Simulation summary

| compound | space group | case | functional | result |
|---|---|---|---|---|
| Cs2CaF4 | I4/mmm | - | r2SCAN | shear modulus μ 17 GPa; Young's modulus E 43 GPa |
| SrB2O4 | Pbcn | - | r2SCAN | shear modulus μ 39 GPa; Young's modulus E 100 GPa |
| Cs2LiAlAs2 | Cmce | - | r²SCAN+rVV10 | cell volume per atom 28 Å^3/atom |
| Cu5Zr12N18 | P-62m | - | PBEsol | compression modulus 179 GPa |
| Nb2Se | P4/nmm | - | r2SCAN | E_form -0.6 eV per atom |
| Ba3GeI2 | C2/m | - | r²SCAN+rVV10 | shear modulus μ 13 GPa; Young's modulus E 32 GPa |
| WSiO5 | C2/c | - | r2SCAN | net magnetic moment μ 0.0 μB/atom |
| LaNiSi2 (111) surface | Cmcm | nonmagnetic calculation | LDA | surface energy σ 1.6 J m⁻² |